Simulation summary

With DFT-PBEsol, we obtain for Ni2V3 in #139 (-1% uniaxial strain along [001]) a volume of 12 Å³ per atom.
Calculations on Ga2InN3 in #44 (at 5 GPa) with DFT-PBEsol yield a longest distance from N to its first shell of neighbours of 2.134 Å and a change in volume of -2.742 %.
With rVV10, we obtain for SnWS2Se2 in #164 (on the lattice of VSnS2Se2) a calculated band gap of 0.0 eV.
Calculations on Zn2AuCaSi in #107 with rMS-RPBEl yield a density of states within about 0.2 eV of the Fermi level of 0.307 states/eV per atom.